DFT results

Q: What does DFT-r2SCAN give for YRe4Al8 (I4/mmm)?
A: The formation energy is -0.41 eV/atom.

Task: estimate the DFT-r2SCAN result for KTiNbO5 (Pnma).
Answer: formation energy -2.98 eV/atom

Q: What does DFT-r2SCAN give for tetragonal diiron arsenide?
A: The formation energy is 0.08 eV/atom.

Q: What does DFT-r2SCAN give for cubic Fe7Co7Si2 (No. 215)?
A: The formation energy is -0.15 eV/atom.